Within HSE06 hybrid DFT, a (11-20)-oriented surface of BiLi2CsBr6 (#148) (10.4 Å thick film) is found to have a specific surface energy of 0.13 J m-2.
A (100) slab of Pt2CoZr (approximately 8 Å in thickness, {110}-oriented in the parent tetragonal frame, iridium in place of the outermost cobalt) was studied in PBEsol+DMFT, where its maximum long-time d-shell magnetic moment in the paramagnetic phase equals 0.765 Bohr magnetons, its largest instantaneous d-shell moment m_inst equals 1.593 Bohr magnetons and its quasiparticle mass enhancement equals 1.491.
Within HSE06 hybrid DFT, YCoF5 (C2/c) is found to have a theoretical largest eigenvalue gap in the neighborhood of the Fermi level of 5.000 eV, a theoretical energy gap between occupied and unoccupied states of 5.000 eV and a largest on-site spin moment of 2.720 Bohr magnetons.
Within HSE06 hybrid DFT, a (11-20) slab of NiCo2Ir (approx. thickness 8 Å, Pt instead of the outermost Co) (remark: doubtful: the run may have ended in a false, metastable or unconverged electronic or spin state) is found to have a net spin moment of 1.10 μ_B/atom.
Cu7Ni5 (#25) was studied in r2SCAN meta-GGA, where its D(E) averaged from about 0.4 eV below to about 0.4 eV above E_F equals 0.770 states/eV per atom, its electron spin polarization in an energy window around E_F equals -47.41 % and its largest on-site spin moment equals 0.655 Bohr magnetons.
Ga2SSeTe (Cm) was studied in HSE06 hybrid DFT, where its minimum interatomic distance equals 2.321 angstrom.
Sn2Cu4Te5S (#1) was studied in SevenNet-0 (machine-learned potential), where its formation energy equals -0.19 eV/atom.
A neutral antimony vacancy (site 3 of 4) in GaIn4AsSb4 (#44) (30 atoms per supercell, pure elements as reference) was studied in r2SCAN meta-GGA, where its formation enthalpy equals 2.52 eV.
Within DFT-LDA, a (001) slab of ordered Mg2In2.5Ga0.5 (approximately 14 Å thick, indexed in the ordered unit cell, with Al on the outermost In sites) is found to have a D(E) averaged from about 0.2 eV below to about 0.2 eV above E_F of 0.407 states/eV per atom.
Within r2SCAN meta-GGA, a neutral Zn vacancy (site 2 of 5) in CdZn5O6 (Cm) (24-atom cell, from the pure elements) is found to have a formation enthalpy of 5.83 eV.
Within DFT (PBEsol), a (010)-oriented surface of AlPt4Sc2Ge (#38) (7.0 Å thick film) is found to have a WF of 3.96 eV.
NiCu3Co (#8) was studied in HSE06 hybrid DFT (remark: doubtful: the cell isn't fully relaxed), where its D(E) averaged from about 0.4 eV below to about 0.4 eV above E_F equals 0.284 states/eV per atom, its electron spin polarization in an energy window around E_F equals -21.02 %, its largest on-site spin moment equals 2.029 Bohr magnetons and its mixing enthalpy with respect to I4/m Co4Ni and I4/m Cu4Ni equals 4.642 meV per atom.
Within r2SCAN+SOC, a (100)-oriented surface of Mg2BaGe2 (#139) (6.9 Å thick film) (remark: doubtful: it includes the strain energy of another functional's geometry) is found to have a specific surface energy of 0.97 J m-2.
Within HSE06 hybrid DFT, a (110)-oriented surface of Pt2BaSb2 (#12) (14.3 Å thick film) (remark: doubtful: it includes the strain energy of another functional's geometry) is found to have a specific surface energy of 0.59 J m-2.
A neutral Y vacancy in YNi4In (F-43m) (24-atom cell, from the pure elements) was studied in PET-OMat-S (machine-learned potential), where its formation enthalpy equals 2.89 eV.
A (10-10)-oriented surface of Sn2TaTi3 (#164) (4.0 Å thick film) was studied in EV93, where its WF equals 3.92 eV.
Barium-site calcium (10-fold site) in Ba3SiO5 (#140) (substituted fraction x = 1/12) was studied in r2SCAN meta-GGA, where its a-axis length equals 7.360 angstrom, its c equals 11.12 angstrom and its relative change in mean atomic volume equals 0.272 %.
Within r2SCAN+rVV10, InAl2NAs2 (P3m1) is found to have a formation energy of -0.46 eV/atom.
PdNiGe (P4/nmm) was studied in HISS, where its D(E) averaged from about 0.4 eV below to about 0.4 eV above E_F equals 0.134 states/eV per atom.
Within MACE-MPA-0 (machine-learned potential), a neutral lanthanum vacancy in Cr2La2CSi2 (#139) (35 atoms per supercell, pure elements as reference) is found to have a formation enthalpy of 2.84 eV.
A (010) film of CaPtGa2 (about 10 Å thick, with Sr for the outermost Ca) was studied in HISS, where its WF equals 2.33 eV.
A (110)-oriented surface of InCuAuY (#216) (4.8 Å thick film) was studied in rMS-RPBEl, where its D(E) averaged from about 0.2 eV below to about 0.2 eV above E_F equals 0.485 states/eV per atom.
LaMn4Se8 (R-3m) was studied in AM05, where its D(E) averaged from about 0.4 eV below to about 0.4 eV above E_F equals 0.735 states/eV per atom, its electron spin polarization in an energy window around E_F equals -38.73 % and its largest on-site spin moment equals 2.461 Bohr magnetons.
Within PET-OMat-S (machine-learned potential), Y2Ag2Sn (P4/mbm) is found to have a cell volume per atom of 24.1 Å^3/atom.